First-principles data

compound & symmetry & system & functional & remark & highest phonon wavenumber at q = 0 (without LO–TO splitting) [1/cm] \\
\hline
beta-ZrBaP$_{2}$O$_{8}$ & - & - & DFT (PBEsol) & without LO-TO splitting & 1182 \\
GaSc$_{3}$N$_{4}$ & No. 139 & at 7.5 GPa & PET-OMat-S+D3(BJ) (machine-learned potential) & without LO-TO splitting & 600 \\